Simulation summary

formula; symmetry; case; method; result
D011 nickel trialuminide; -; mercury on the aluminum site (3-fold site), 1/24 substitution; mBEEF; DOS within ~0.4 eV of EF 0.293 states/eV per atom
Ba2Pd4Sn3Bi; C222; Pb substituting for Sn (5-fold site), 1 in 9; AM05; DOS within ~0.4 eV of EF 0.517 states/eV per atom
In4Al4N2As5P; Cm; -; mBEEF; DOS within ~0.4 eV of EF 0.137 states/eV per atom
trigonal Sn3Ge4C; P3m1, No. 156; neutral germanium-site vacancy (site 3 of 4), 32-atom supercell; r²SCAN; DOS within ~0.4 eV of EF 0.234 states/eV per atom
hexagonal Ti4GaAlN2; P-6m2, No. 187; neutral titanium-site vacancy (site 2 of 2), 32-atom supercell; HSE06; DOS within ~0.4 eV of EF 0.287 states/eV per atom
Zr5Ge2Sb; Fmmm; neutral Zr interstitial, 32-atom cell; BEEF-vdW; DOS within ~0.4 eV of EF 0.766 states/eV per atom
Magnéli phase Ti5O9; -; manganese on the titanium site (site 1 of 6), 1/10 substitution; PBEsol; "DOS within ~0.4 eV of EF 0.479 states/eV per atom; spin polarization ratio near the Fermi energy -22.43 %; cell spin magnetic moment 3.258 Bohr magnetons; highest spin magnetic moment among all atomic sites 3.685 Bohr magnetons"
hexagonal Zr3TiWSi3; P-6c2, No. 188; neutral silicon self-interstitial, 32-atom supercell; OFR2; DOS within ~0.4 eV of EF 0.513 states/eV per atom